Calculated properties

HSE06 on r2SCAN geometries predicts that an O atom (bonded to 1 Ga and 2 Zn at 1.82 to 1.95 Å) (the 2nd highest in coupling of 3 such) in amorphous oxide of Ga and Zn in the atomic ratio 1:1 (quenched, defect-free, sample ID 5) (remark: such values missed their lab check; a learned potential made the glass) has a ¹⁷O quadrupolar coupling constant C_Q of 4.60 MHz.
DD-PBE0 on HSE06 geometries predicts that N on O's site next to a vacancy of In in bixbyite In2O3 (space group Ia-3) (charge 0, spin 1, on the In site with 6 O at a mean 2.19 Å, about C1 symmetry, nucleus: In with 6 O at 2.12 to 2.22 Å, 4.91 Å from the atom with the most spin) (remark: the isotropic part lacks core polarization) has a ¹¹⁵In isotropic hyperfine constant of 5.09 MHz and a ¹¹⁵In dipolar hyperfine coupling T (A∥ = A_iso + 2T) of 0.55 MHz.
HSE06 on r2SCAN geometries gives a Zn atom (bonded to 4 O at 1.93 to 2.08 Å) in amorphous In-Zn oxide (In:Zn = 2:1) (defect-free, quenched sample 5) (remark: such values missed their lab check; a learned potential made the glass) a C_Q (e²qQ/h) of ⁶⁷Zn of 20.6 MHz.
HISS predicts that a P atom occupying a S lattice site in zinc blende ZnS (space group No. 216) (overall spin moment 0 μB when the defect charge is +3, 1 μB when it is +2) (remark: it has rearranged away from the named sites; one charge is never the lowest (negative U)) has a ΔQ (+3/+2) of 8.44 amu^½ Å and a maximum atomic displacement between charge states +3 and +2 of 0.71 Å.
r2SCAN+rVV10 gives one CO molecule in Si40O40N18C10H14 model of amorphous SiOCN with 11 at.% hydrogen (at one cell's bottleneck, in a ring of 8 Si, 2 C, 1 N and 5 O atoms, centred 1.94 Å from the nearest atom of the undisturbed glass, closest contact C to H 2.32 Å) (remark: the glass is a bond-switching model; for the intact gas, which may also react with the glass) a length of the jump through the saddle point of 4.9 Å, a maximum host-atom displacement between the endpoints of the migration step of 0.5 Å, a barrier height of that single hop above the higher of its two minima, at coarser numerical settings of 0.33 eV and an activation energy for that single hop out of the deeper well (coarser computational settings) of 1.07 eV.
r2SCAN+rVV10 gives a freestanding Hf0.5Zr0.5O2 membrane with (101) faces and 8 cation layers, derived from the polar oIII polymorph (Pca2_1) (polar c axis, layer-by-layer Hf/Zr ordering, 3 adsorbed HF per face per 37 Å² surface unit cell) (remark: not checked against measurements; it may have no barrier to the lower form; sensitive to the arrangement of H; only metastable; the k-mesh can miss a band edge) an electron affinity of the P+ face measured from the bulk E_C of 1.49 eV and a bulk-based EA of the negatively polarized surface of 3.97 eV.
DD-PBE0 on r2SCAN+rVV10 geometries predicts that Na/F co-doped BaZrO3 perovskite (1 Na replacing Ba and 1 F replacing O per 8 f.u.) (lowest-total-energy arrangement found, relaxed lattice and positions, Amm2) (remark: not checked against measurements) has a calculated bandgap energy of 5.2 eV.
binary-encounter-Bethe (BEB) theory on G0W0 levels//ωB97X-D3(BJ) gives gaseous SnMe(OMe) (name: methoxo(methyl)tin) (remark: not checked against measurements) an electron-impact total ionization cross section (TICS) at 10 eV of 0.358 Å², an electron-impact total ionization cross section (TICS) at 12 eV of 1.13 Å², an electron-impact total ionization cross section (TICS) at 15 eV of 2.56 Å², an electron-impact total ionization cross section (TICS) at 20 eV of 5.51 Å², an electron-impact total ionization cross section (TICS) at 30 eV of 9.40 Å² and an electron-impact total ionization cross section (TICS) at 50 eV of 12.3 Å².
PBE0-D3(BJ)/SMD//B3LYP-D4 gives the aqueous cleavage of the B-O bond of B(OH)2-OSi(OH)3 (a cluster model of borosilicate glass) by OH⁻ (6 further explicit waters, etchant at 1 mol/L, associative path) (remark: this method missed its lab check) a Gibbs free energy of association of the separated reactants into the reactant complex at 25 °C of -34.7 kJ/mol, a ΔG of TS1 for B-O bond formation at 25 °C with respect to the separate reactants of 4.8 kJ/mol, a ΔG for forming the first intermediate, an adduct, from the separate reactants at 25 °C of -4.6 kJ/mol, a free energy of the second transition state (2 hydrogen transfers) with respect to the isolated reactants at 25 °C of -2.8 kJ/mol, a relative Gibbs energy of the adduct INT2 (25 °C, separated reactants as zero) of -35.2 kJ/mol and a Gibbs free energy of TS3 (B-O bond cleavage) relative to the separated reactants at 25 °C of 6.0 kJ/mol.
r2SCAN molecular dynamics predicts that the recoil ejection of SiCl from the surface of (2×1)-reconstructed Si0.5Ge0.5(100) surface with every dimer atom capped by a single Cl (outward-normal kick to the whole SiCl group, 2 Si-Si and 1 Si-Ge bonds to the surface, Si 2.10 Å below the highest atom, 1.22 nm² cell, 0 K, one trajectory, 8.721 eV recoil) has an outward z-displacement of SiCl at time 10.03 fs of 0.51 Å, an outward z-displacement of SiCl at time 21 fs of 1.01 Å, an outward z-displacement of SiCl at time 35.45 fs of 1.54 Å, an outward z-displacement of SiCl at time 53.68 fs of 2.08 Å, an outward z-displacement of SiCl at time 72.28 fs of 2.54 Å and an outward z-displacement of SiCl at time 94.2 fs of 3.02 Å.
HSE06 at r2SCAN's lattice predicts that C on As's site in cubic BAs (space group F-43m) (charge -1, Td symmetry, local vibrational mode: the highest of 4, 3-fold degenerate) (remark: may lie within the host's longitudinal optical band) has a harmonic mode frequency ω (64-site supercell, Brillouin zone sampled at one point) of 747 cm^-1.
r2SCAN meta-GGA gives a Nb atom occupying an In lattice site in indium arsenide (q = +1, 1 unpaired spin) (remark: the host's gap nearly or wholly closes in this functional; sensitive to a small gap between the defect's levels) a k_stretch(Nb–As) for the 4 nearest As atoms of 7.4 eV/Å².
DFT (PBEsol) gives the band of the symmetric Ti-O stretch of O bonded to three Ru and Ti (mixed with the Ru-O stretch of O bonded to three Ru and Ti; one mode per cell) at the reacting site after the step Ti(NMe2)4 → Ti(NMe2)3* + NMe2* on Ru(0001), with a quarter layer of O in hcp hollows (2×2) (1.0 nm² surface cell) (remark: such values missed their lab check in r2SCAN+rVV10; the product may have lower forms) a harmonic frequency ω of 597 cm^-1.
optB88-vdW//rev-vdW-DF2 predicts that the step in which adsorbed AlH3Cl and adsorbed RuCl3 react to give adsorbed RuHCl3 and adsorbed AlH2Cl on Al/Ru-terminated RuAl(110) (remark: this method puts whole depositions too far uphill) has an energy change of the surface reaction, each species adsorbed on its own of -1.27 eV.
RPBE//rev-vdW-DF2 predicts that the reaction Rh(CH2CHCHCH2)(Cp)* + O* → Rh(CH2CHCHCH2)* + cyclo[CH(O)CHCHCHCH]* on Rh(211) (remark: the path may rise further; a much lower path may exist; only an estimate, as no saddle converged) has an energy barrier measured from the isolated adsorbed reactants of 3.06 eV.
DLPNO-CCSD(T)/CBS//B3LYP-D4 plus ωB97M-V/SMD solvation predicts that hydrated F⁻ cleaving the Si-Si bond of SiH3-SiH3, a cluster model of silicon (4 additional explicit water molecules, 1 M etchant, associative mechanism) (remark: this method missed its lab check) has a Gibbs free energy of the product complex relative to the separated reactants at 25 °C of -33.6 kJ/mol.
PW6B95-D3(BJ)//ωB97X-D3(BJ) predicts that the bimolecular gas-phase insertion step SiF2 + Si(CH3)4 → CH3Si(CH3)2SiF2CH3 has a ΔH_r(T = 298 K) of -133.7 kJ/mol.
rev-vdW-DF2 predicts that TiCpCl2 adsorbed on Si/Ti-terminated Ti5Si3(0001) (remark: the program warned about an electronic state; an adsorbate's ring lies on the surface, and has nearly left its metal) has a longest Ti-Cl bond length in the adsorbate of 2.51 Å.
HSE06-D3(BJ)//r2SCAN+rVV10 predicts that the reaction O-H* + Ti(OiPr)4 → O-Ti(OiPr)3* + iPrOH (first ligand exchange) on monoclinic HfO2(-111) with a hydroxylated surface: terminal OH 2.3 nm⁻², bridging OH 2.3 nm⁻², H2O 2.3 nm⁻² (1.31 nm² supercell) (remark: not checked against measurements; includes a rearrangement after desorption) has an E_des of the gaseous product of -0.11 eV.
rev-vdW-DF2 on r2SCAN+rVV10 geometries predicts that one Nb atom on free-standing monolayer 1H-WSe2 with a vacancy of one W and all its six Se neighbours (remark: not checked against measurements; the top is a crossing of two electronic states; the empty opening is metastable; leaving the opening costs more) has an out-of-plane migration barrier through the layer from the landing site of 0.50 eV.
HSE06 ΔSCF gives an In atom (bonded to 5 O at 2.08 to 2.26 Å; 5.6 Å from the defect's centre; 1.1 Å into the amorphous InGaZnO4 from the interface) at an O vacancy with added H (charge +3; 0.4 Å into the amorphous InGaZnO4 from the interface) in a stack of amorphous Al2O3 on amorphous InGaZnO4 (remark: atoms' shifts narrowly missed their lab check; one small model of the interface; includes a wider rearrangement of the stack; an unsure alignment; atoms move off their sites; the passivant doesn't stay bonded at the defect) an In 3d core-level shift relative to the same atom in the defect-free structure of 0.82 eV.
HSE06 on r2SCAN geometries gives an O atom (bonded to 1 In and 2 Ga; 2.94 Å from the defect) at an O vacancy (charge +2; the missing O was bonded to 1 In, 1 Ga and 1 Zn; nearest metals In at 2.1 Å, Ga at 2.4 Å, Zn at 2.7 Å, Ga at 3.6 Å and Ga at 3.7 Å) in a-InGaZnO4 (cooling rate 3 K/ps) (remark: such values missed their lab check; a learned potential made the glass; includes a lasting rearrangement of the glass) a ¹⁷O quadrupolar coupling constant C_Q of 5.81 MHz.
HSE06 hybrid DFT predicts that Pd on Sn's site in rutile SnO2 (space group P42/mnm) (in its lowest form at each charge) (remark: the supercell may bias an open shell's anisotropy; a doubtful electronic state; not checked against measurements) has a change in charged-state formation energy at E_F = VBM, q = -1, hydrostatic ΔV/V = -1.5% of -2 meV, a change in charged-state formation energy at E_F = VBM, q = -1, hydrostatic ΔV/V = +1.5% of -4 meV, a ΔE_form (-2% biaxial strain, (001) plane, q = -1, E_F at VBM) of -85 meV, a ΔE_form (+2% biaxial strain, (001) plane, q = -1, E_F at VBM) of -124 meV, a ΔE^f (q = -1, E_F = E_v, σ ∥ [100], ε = -1%) of -4 meV and a ΔE^f (q = -1, E_F = E_v, σ ∥ [100], ε = +1%) of 6 meV.
HSE06 hybrid DFT gives a P atom occupying a Si lattice site neighboring an Y atom occupying a Zr lattice site in zircon (ZrSiO4) (charge-state-specific ground-state geometry) (remark: the pair may not be bound; its two charges lie on unlike sites or axes; not checked against measurements) a (2-/0) transition level above the valence band of 5.91 eV, a d(E_T − E_V)/dp, 0/-2 level of 24 meV/GPa and a pressure coefficient of E_C − ε(0/-2) of 3 meV/GPa.